First-principles data

Task: estimate the DFT-PBEsol result for the CsAlTe₂ (001) surface (C2/c) (11.9 Å thin film).
Answer: surface energy 0.35 J/m²

Q: What does DFT-r2SCAN give for I substituting for Se (3-fold site) in Rh4InSe8 (F-43m) (12.5% I)?
A: The lattice constant a is 10.68 Å, the mean distance from the doped site to its 3 nearest neighbours is 2.655 Å and the change in volume per atom is 2.069 %.

Q: What does PET-OMat-S (machine-learned potential) give for MnCo₂Ga₈ (Cmmm) (remark: without LO-TO splitting)?
A: The highest zone-center phonon frequency is 296 cm⁻¹.

Q: What does mBEEF give for the (11-20) surface of FrLuSe2 (R-3m) (4.1 Å film)?
A: The theoretical band gap is 3.05 eV.

Q: What does SevenNet-l3i5 (machine-learned potential) give for BaPdInGa (R3m)?
A: The shear modulus (Hill average) is 16.81 GPa, the Young's modulus (Hill average) is 45.08 GPa, the elastic constant C11 is 79.94 GPa, the elastic constant C12 is 44.90 GPa, the elastic constant C13 is 30.74 GPa and the elastic constant C33 is 60.95 GPa.

Q: What does DFT-r2SCAN give for Lu substituting for Ti in tetragonal SrTiO3 (I4/mcm) (1 in 8)?
A: The substitution energy is 2.69 eV.

Q: What does DFT-r2SCAN give for the BaCu₂P₄ (010) surface (Fddd) (12.6 Å thin film)?
A: The mean distance to the nearest neighbour is 2.359 Å, the distance between the film's outermost nuclei is 11.49 Å and the shortest distance between two atoms is 2.181 Å.

Q: What does DFT-r2SCAN give for Zr₆C₅O (C2/m)?
A: The lattice constant a is 5.751 Å, the lattice constant b is 9.957 Å, the lattice constant c is 5.747 Å, the density is 6.675 g/cm³, the mean distance to the nearest neighbour is 2.311 Å and the β of the conventional cell is 109.5 °.